HSE06 on r2SCAN geometries gives an O atom (bonded to 1 In and 2 Zn; 3.03 Å from the defect) at interstitial H (charge -1; as a hydroxyl; nearest metals Ga at 2.3 Å, Zn at 2.5 Å, Ga at 2.7 Å, Ga at 2.8 Å and Zn at 3.0 Å) in low-density amorphous InGaZnO<sub>4</sub> (4.75 g/cm³) (remark: such values missed their lab check; a learned potential made the glass; it may ionize in a larger cell; metals trap two of the electrons, and in HSE06 such forms are almost never as stable as charge +1; includes a lasting rearrangement of the glass) an electric quadrupole coupling constant C_Q of the O-17 nucleus of 4.36 MHz.

DFT (r2SCAN) gives Au on Hf's site in monoclinic HfO2 (space group P21/c) (in its lowest form at each charge) (remark: not checked against measurements) a V<sub>rel</sub> (q = +1, E<sub>F</sub> = VBM) of 0.8 Å^3, a charge-state +1 relaxation volume, Fermi level pinned to the conduction band edge of 1.7 Å^3, a ∂E^f/∂ε<sub>biax</sub>, (001) plane, tensile ε > 0, q = +1, E<sub>F</sub> = VBM of 80 meV/% and a strain sensitivity of the charged-state formation energy at the VBM, q = +1, uniaxial tensile stress along [100], signed per unit tensile strain of 16 meV/%.

DFT (r2SCAN) predicts that a Pt<sub>Nb</sub> center in body-centered cubic Nb (remark: the same calculation in PBEsol missed its lab check) has a principal value of the isotropic elastic dipole tensor, P (positive = expansive) of -5.1 eV.

LAK with a full core hole on r2SCAN geometries gives an O atom (neighbours Ga at 1.88 Å (which has 4 O), Zn at 2.02 Å (4 O), Zn at 2.03 Å (5 O), Zn at 2.05 Å (4 O)) in amorphous 1:3:6 indium-gallium-zinc oxide (sample 2, generated by quenching, no defect introduced, smeared by 1 eV, energy axis anchored to the peak position measured for ZnO) (remark: not checked against measurements; a learned potential made the glass) a maximum cross-section σ<sub>max</sub> of the 1st of 3 O K-edge absorption peaks of 1.05 Mb, a X-ray absorption cross-section σ at the 2nd of 3 O K-edge peaks of 1.07 Mb and an O K-edge XANES peak cross-section (peak 3 of 3) of 0.55 Mb.

RPBE ΔSCF on r2SCAN+rVV10 geometries gives a C atom (bonded to 3 H and C; one of 2 alike) of intact adsorbed acetone on clean Rh(111) (1.01 nm⁻² coverage) (remark: not checked against measurements) a core-level C 1s binding-energy shift (relative to C bonded to 3 H and C in gaseous acetone, after adding the adsorbate-free surface's work function) of -2.14 eV.

LAK ΔSCF on r2SCAN geometries gives an O atom (neighbours Ga at 1.90 Å (which has 5 O), In at 2.10 Å (6 O), Zn at 2.11 Å (4 O), Zn at 2.20 Å (4 O); 2.79 Å from the defect) at an O vacancy (charge 0; the missing O was bonded to 1 Ga and 3 Zn; nearest metals Zn at 1.5 Å, Ga at 1.6 Å, Zn at 2.2 Å, Zn at 2.6 Å and Zn at 2.8 Å) in amorphous In-Ga-Zn oxide (In:Ga:Zn = 1:1:4) (remark: not checked against measurements; a learned potential made the glass; includes a lasting rearrangement of the glass) an O 1s XPS binding energy shift vs. the mean over O atoms in the defect-free film of -0.15 eV.

ωB97M-V//ωB97X-D3(BJ) gives the gas-phase dissociation tmeda⁺ → CH2NMe2⁺ + CH2NMe2 (parent molecule: tetramethylethylenediamine) (remark: not checked against measurements) a D(0 K) of 1.29 eV.

HSE06 + Boltzmann transport with a constant mean free path gives HfI<sub>3</sub> (space group P6<sub>3</sub>/mcm, no. 193) (r2SCAN-optimized geometry) (remark: the same calculation in r2SCAN missed its lab check; without dispersion, so weakly bound layers or chains may lie too far apart; this method found a gap on its coarse mesh, which may be false; so anisotropic that a polycrystal's value can lie far from the mean; numerically unsure, as it hardly conducts in one direction) an effective carrier density derived from the magnitude of the averaged Hall coefficient at 295 K of 0.00570 ×10²² cm⁻³.

hybrid DFT (HSE06) gives O2 on Se's site in free-standing monolayer GaSe (remark: a lower bound, as the guest's own compounds aren't counted; not checked against measurements) an energy of formation when neutral, gallium-rich, taking oxygen from O<sub>2</sub> gas of -4.84 eV and an energy of formation when neutral, selenium-rich, taking oxygen from O<sub>2</sub> gas of -3.42 eV.

r2SCAN+rVV10 predicts that WF6 adsorbed on clean Ru(0001) (surface cell area 1.01 nm²) has an energy change on adsorption of the intact molecule (negative if bound) of -1.29 eV.

DD-RSH-CAM gives an Ag<sub>C</sub> center in diamond (C) a maximum stable charge state of 2 e and a lowest thermodynamically stable charge state of -2 e.

a collision-limit estimate on ωB97M(2)//PBE0-D3(BJ) with Lindemann falloff predicts that the gas-phase reaction Al(CH3CH(CH2)CH3)2Br → Al(CH3CH(CH2)CH3)2 + Br (remark: not checked against measurements) has a log10 of the upper-bound rate coefficient in s⁻¹ (300 °C, 100 Pa N<sub>2</sub> buffer gas) of -24.3.

PBE0-D3(BJ)//ωB97X-D3(BJ) predicts that dissociative electron capture by GaH<sub>2</sub>(NH<sub>2</sub>) in the gas phase giving GaH<sub>2</sub> + NH<sub>2</sub>⁻ (remark: not checked against measurements) has a thermodynamic threshold energy at 0 K of 3.31 eV.

scalar-relativistic CCSD(T) predicts that a pair of neutral Y and Ag atoms in vacuum (lowest-energy electronic solution found, head-on encounter, energy as E<sub>CM</sub>) (remark: not checked against measurements) has a minimum interatomic separation R<sub>min</sub> in a collision at 1 eV of 2.063 Å, a minimum interatomic separation R<sub>min</sub> in a collision at 3 eV of 1.928 Å, a minimum interatomic separation R<sub>min</sub> in a collision at 10 eV of 1.692 Å, a minimum interatomic separation R<sub>min</sub> in a collision at 100 eV of 1.154 Å, a minimum interatomic separation R<sub>min</sub> in a collision at 300 eV of 0.918 Å and a minimum interatomic separation R<sub>min</sub> in a collision at 1000 eV of 0.682 Å.

PBEsol ΔSCF on r2SCAN+rVV10 geometries gives a surface O atom (bonded to Si, and to Si of the adsorbate; level with the adsorbate-free surface's top heavy atom) beside the adsorbed product of the step O-H* + SiH(NMe2)3 → O-Si(NMe2)3* + H2 on OH-terminated α-cristobalite SiO<sub>2</sub>(101) bearing 4.9 single Si–OH groups per square nanometer (0.61 nm⁻² coverage) (remark: its lab check passed, but had no case like this; the product may have lower forms) a BE(O 1s) relative to E<sub>vac</sub> of the surface prior to adsorption (single-line experimental calibration) of 537.51 eV and an O 1s core-level shift with respect to the substrate line of -0.43 eV.

HSE06 on r2SCAN+rVV10 geometries predicts that wurtzite AlN:O with 6.25% anion-site substitution and 2.08% of cation sites vacant for charge compensation (supercell of Al<sub>47</sub>N<sub>45</sub>O<sub>3</sub>, σ<sub>ij</sub> = 0 for all components) (remark: this method missed its lab check) has a calculated VBM–CBM gap (counting any defect levels) of 4.64 eV.